First-principles data

Crystal & Symmetry & System & Theory & Remark & Result \\
\hline
PbGe2Si3C3Sn3 & Cm & - & DFT-LDA & - & formation energy 0.5 eV/atom \\
Ge2BiSbTe4Se & Cm & - & HSEsol & doubtful: it includes the strain energy of another functional's geometry & energy of mixing from Ge2BiSbTe5 and Ge2BiSbSe5 in the Cm structure 1.800 meV/atom \\
Sb2Te3 & Pnma & sheet, 2 layers & HSEsol & - & ionization energy 4.9 eV \\
Sn2Pb2Se3S & I4/mmm & - & PET-OMAD-S (machine-learned potential) & doubtful: the cell and its end members may not have kept one structure & energy of mixing from SnPbSe2 and SnPbS2 in the P4/mmm structure 3.126 meV/atom \\
Hf2CN & P2/m & V_Hf[0] (site 1 of 4), 24-atom host supercell, chemical potentials taken from the elemental phases & r²SCAN & - & formation energy 5.1 eV \\
Sn2CGe & R3m & - & MACE-MPA-0 (machine-learned potential) & - & elastic constant C44 23.20 GPa; Poisson's ratio (Hill average) 0.347; Vickers hardness (empirical estimate) 3.766 GPa \\
Nb6AlGa & Pm-3 & Al_Ga[0], 32-atom host supercell, chemical potentials taken from the elemental phases & PET-OMAD-S (machine-learned potential) & - & formation energy 0.1 eV \\
(10-10)-oriented CrMoN2 surface & P6_3/mmc & 4.8-Å-thick slab & GGA-PBE & doubtful & work function 4.7 eV \\